TASK run on GaAlO3 (R3m), under biaxial strain of -0.8% in the (11-20) plane finished: average electron effective mass = 0.35 m_e